First-principles data

Q: What does B3LYP-D4/C-PCM give for wet-chemical Ge-Si bond oxidation in SiGe (GeH₂(OH)-SiH₃ cluster) by aqueous H₂O₂ containing HCl (3 additional explicit water molecules, 1 M preassociated etchant, stepwise oxidation) (remark: this method missed its lab check; ωB97M-V's barriers for Ge and SiGe are far above those from measured etch rates)?
A: The Gibbs free energy increase at 25 °C between the two points that define the ωB97M-V barrier is 71.3 kJ mol⁻¹.

Task: estimate the B3LYP-D4/C-PCM result for F⁻ attack on a Si(OSiH₃)F₂-OSiH₃ cluster representing SiO₂ with Si–O bond rupture in aqueous medium (2 extra explicit H2O, [etchant] = 1 M, associative pathway) (remark: this method missed its lab check).
Answer: Gibbs free energy increase at 25 °C between the two points that define the ωB97M-V barrier 62.4 kJ mol⁻¹

Task: estimate the B3LYP-D4/C-PCM result for the aqueous cleavage of the Ge-Ge bond of GeH2-Ge on an edge of a ten-atom cage cut from germanium and capped with H, as on a (100) face (a cluster model of germanium) by HF2⁻ (3 further explicit waters, etchant at 1 mol/L, direct path with no adduct) (remark: this method missed its lab check; rough, as its top isn't a saddle; ωB97M-V's barriers for Ge and SiGe are far above those from measured etch rates).
Answer: Gibbs free energy increase at 25 °C between the two points that define the ωB97M-V barrier 160.2 kJ mol⁻¹

Task: estimate the B3LYP-D4/C-PCM result for Hf–O bond scission in Hf(OH)F₂-OHf(OH)₃, a molecular model of HfO₂, via acidic hydrolysis with H₃O⁺ in water (explicit solvation by 3 extra waters, 1 molar etchant, hydrolytic mechanism) (remark: this method missed its lab check; the metal has fewer neighbors than in many solids, so may react far more easily than its film; the metal may hold too few waters; ωB97M-V's barriers on metals are below measured ones; forms with a further bridge, which can be much lower, were left out).
Answer: Gibbs free energy increase at 25 °C between the two points that define the ωB97M-V barrier 57.8 kJ mol⁻¹

Task: estimate the B3LYP-D4/C-PCM result for the aqueous cleavage of the Ge-Ge bond of GeH3-GeH3 (a cluster model of germanium) by F⁻ with NH4⁺ (microsolvated by 3 additional H2O, c(preassociated etchant) = 1 mol/L, direct path without an adduct) (remark: this method missed its lab check; ωB97M-V's barriers for Ge and SiGe are far above those from measured etch rates).
Answer: Gibbs free energy increase at 25 °C between the two points that define the ωB97M-V barrier 157.1 kJ mol⁻¹

Task: estimate the B3LYP-D4/C-PCM result for the aqueous cleavage of the Sc-N bond of ScF2(H2O)-NHSc(OH)2(H2O) (a cluster model of ScN) by OH⁻ (3 further explicit waters, etchant at 1 mol/L, hydrolysis) (remark: this method missed its lab check; the metal has fewer neighbors than in many solids, so may react far more easily than its film; the metal may hold too few waters; ωB97M-V's barriers on metals are below measured ones; forms with a further bridge, which can be much lower, were left out).
Answer: Gibbs free energy increase at 25 °C between the two points that define the ωB97M-V barrier 53.7 kJ mol⁻¹

Task: estimate the B3LYP-D4/C-PCM result for Sc–N bond cleavage in ScCl₂(H₂O)-NHSc(OH)₂(H₂O) (a cluster model of ScN) by OH⁻ in aqueous solution (explicit solvation by 3 extra waters, 1 molar etchant, hydrolytic mechanism) (remark: this method missed its lab check; the metal has fewer neighbors than in many solids, so may react far more easily than its film; the metal may hold too few waters; ωB97M-V's barriers on metals are below measured ones; forms with a further bridge, which can be much lower, were left out).
Answer: Gibbs free energy increase at 25 °C between the two points that define the ωB97M-V barrier 61.5 kJ mol⁻¹

Q: What does B3LYP-D4/C-PCM give for the aqueous cleavage of the Ge-N bond of GeF3-NH2 (a cluster model of the oxidised surface of a nitride of Ge) by acid hydrolysis with H3O⁺ (3 further explicit waters, etchant at 1 mol/L, associative path) (remark: this method missed its lab check)?
A: The Gibbs free energy increase at 25 °C between the two points that define the ωB97M-V barrier is 96.5 kJ mol⁻¹.

Q: What does B3LYP-D4/C-PCM give for Si–Si bond cleavage in the silicon cluster model SiH₃-SiH₃ by NH₂O⁻ in aqueous solution (3 extra explicit H2O, [etchant] = 1 M, associative pathway) (remark: this method missed its lab check)?
A: The Gibbs free energy increase at 25 °C between the two points that define the ωB97M-V barrier is 64.0 kJ mol⁻¹.

Task: estimate the B3LYP-D4/C-PCM result for the Si–O bond-breaking reaction of the SiO₂ model cluster SiF₃-OSi(OH)₃ with HO₂⁻ (O–O bond retained) in water (3 extra explicit H2O, [etchant] = 1 M, associative pathway) (remark: this method missed its lab check).
Answer: Gibbs free energy increase at 25 °C between the two points that define the ωB97M-V barrier 52.3 kJ mol⁻¹

Q: What does B3LYP-D4/C-PCM give for F⁻ attack on a Si(OSiH₃)(OH)₂-OSiH₃ cluster representing SiO₂ with Si–O bond rupture in aqueous medium (2 extra explicit H2O, [etchant] = 1 M, associative pathway) (remark: this method missed its lab check)?
A: The Gibbs free energy increase at 25 °C between the two points that define the ωB97M-V barrier is 62.8 kJ mol⁻¹.

Q: What does B3LYP-D4/C-PCM give for aqueous H₂O₂/HCl oxidation of the Si-H bond, with Si(OSiH₃)₂(SiH₃)-H as a cluster model of the native oxide of silicon (one-step oxidation by 1 molar preassociated etchant with 3 added explicit waters) (remark: this method missed its lab check)?
A: The Gibbs free energy increase at 25 °C between the two points that define the ωB97M-V barrier is 114.1 kJ mol⁻¹.